tetragonal Au₂CoSn [P4/mmm]; TM (remark: doubtful: it relaxed to a cell whose proportions differ from the given one's by over 8%); N(E) within ~0.2 eV of EF 0.604 states/eV per atom; avg. Fermi velocity vF 5.118 10⁵ m/s; spin polarisation in the vicinity of the Fermi level -51.15 %; maximum site-projected spin moment 1.853 Bohr magnetons
rhombohedral PdCu [R-3m], at a pressure of 3 GPa; DFT (r2SCAN); N(E) within ~0.2 eV of EF 0.437 states/eV per atom; avg. Fermi velocity vF 6.682 10⁵ m/s
tetragonal Zr₄CrC₂N₃ [I4mm]; HSEsol (remark: not the ground state); N(E) within ~0.2 eV of EF 0.186 states/eV per atom; spin polarisation in the vicinity of the Fermi level 0.51 %; maximum site-projected spin moment 2.595 Bohr magnetons
tetragonal Co₃Pt [I4/mmm], -1.5% axial strain in the [001] direction; DFT (PBEsol); N(E) within ~0.2 eV of EF 1.131 states/eV per atom; spin polarisation in the vicinity of the Fermi level -68.30 %; maximum site-projected spin moment 1.744 Bohr magnetons; MAE (positive for easy axis) -0.034 meV/atom; Ku -0.465 MJ/m³; orbital magnetic moment μL of the most magnetic species 0.066 Bohr magnetons; vs measured: unstrained Co3Pt (hcp, P63/mmc): magnetic anisotropy constant = 2 MJ/m³ (uniaxial Ku, rounded to one digit)
tetragonal VCrIr₆ [P4/mmm]; LDA+SOC; N(E) within ~0.2 eV of EF 0.812 states/eV per atom; maximum site-projected spin moment 1.387 Bohr magnetons; maximum absolute m_orb over all atomic sites 0.025 Bohr magnetons
CsCl-type ZnZr; rev-vdW-DF2; N(E) within ~0.2 eV of EF 0.306 states/eV per atom; avg. Fermi velocity vF 3.242 10⁵ m/s
monoclinic FeV₂TeS₅ [Cm]; r2SCAN+rVV10 (remark: doubtful); N(E) within ~0.2 eV of EF 0.297 states/eV per atom; spin polarisation in the vicinity of the Fermi level -32.68 %; maximum site-projected spin moment 2.728 Bohr magnetons
Cu2Au3Sb [Cmmm]; hybrid DFT (HSE06); N(E) within ~0.2 eV of EF 0.233 states/eV per atom; polycrystalline shear modulus in the Voigt-Reuss-Hill approximation 20.82 GPa; E_VRH 58.90 GPa; Poisson's ratio (Voigt–Reuss–Hill average) 0.415; polycrystalline P-wave velocity 3.228 km/s; transverse wave speed cT in a polycrystalline solid 1.233 km/s
HfTiSi4 [F222], -1.2% biaxial strain in the (001) plane; DFT (PBEsol); N(E) within ~0.2 eV of EF 0.342 states/eV per atom; average of the two in-plane principal stresses (tension taken as positive) -4.441 GPa
Sr4Al5La [P4/mmm]; r2SCAN+rVV10; N(E) within ~0.2 eV of EF 0.521 states/eV per atom
rhombohedral BiTiF₆ [R-3], +1.5% axial strain in the [0001] direction; DFT (r2SCAN); N(E) within ~0.2 eV of EF 0.655 states/eV per atom; spin polarisation in the vicinity of the Fermi level 100 %; maximum site-projected spin moment 0.899 Bohr magnetons; strain energy per atom 0.542 meV/atom; uniaxial stress (+ tensile, − compressive) 0.517 GPa
tetragonal Ba₂Mg₄GaSn₃ [P-4m2], +1.5% axial strain in the [001] direction; v2-sregTM; N(E) within ~0.2 eV of EF 0.367 states/eV per atom
trigonal HfRh₂P₂ [P-3m1], in the unit cell of HfCo₂P₂; DFT (PBEsol); N(E) within ~0.2 eV of EF 0.428 states/eV per atom
monoclinic CoSn₂Si₂ [C2/m]; r2SCAN+rVV10; N(E) within ~0.2 eV of EF 0.433 states/eV per atom
tetragonal RuCu₃Ni₅ [I-4m2]; DFT (PBEsol); N(E) within ~0.2 eV of EF 1.546 states/eV per atom; spin polarisation in the vicinity of the Fermi level -42.95 %; maximum site-projected spin moment 1.192 Bohr magnetons
monoclinic Ba₄NiP [P2/m]; DFT-LDA; N(E) within ~0.2 eV of EF 0.584 states/eV per atom
trigonal Ti₆O [P-31m], biaxial ε∥ = -1.2%, (11-20) plane; DFT (PBEsol); N(E) within ~0.2 eV of EF 0.746 states/eV per atom; strain energy per atom 3.259 meV/atom; average of the two in-plane principal stresses (tension taken as positive) -3.020 GPa
hexagonal WV₂S₄Se₂ [P-6m2]; mBEEF; N(E) within ~0.2 eV of EF 0.147 states/eV per atom; spin polarisation in the vicinity of the Fermi level 12.54 %; maximum site-projected spin moment 1.179 Bohr magnetons
tetragonal Pd₂AgSb [P4/mmm]; optPBE-vdW; N(E) within ~0.2 eV of EF 0.393 states/eV per atom; avg. Fermi velocity vF 6.637 10⁵ m/s
Ag3In2Sn3 [R-3m]; WC; N(E) within ~0.2 eV of EF 0.334 states/eV per atom
tetragonal TaRhNi₂ [P4/mmm]; v2-sregTM; N(E) within ~0.2 eV of EF 0.321 states/eV per atom; avg. Fermi velocity vF 2.663 10⁵ m/s
tetragonal Pd₇PbP₂ [I4/mmm], biaxial ε∥ = +2.4%, (001) plane; WC (remark: doubtful); N(E) within ~0.2 eV of EF 0.515 states/eV per atom
Zr3Ru2Cu [Cmmm]; DFT (PBEsol); N(E) within ~0.2 eV of EF 0.645 states/eV per atom
rhombohedral BaPtGe₂ [R-3m]; vdW-DF3-opt1; N(E) within ~0.2 eV of EF 0.374 states/eV per atom; avg. Fermi velocity vF 5.936 10⁵ m/s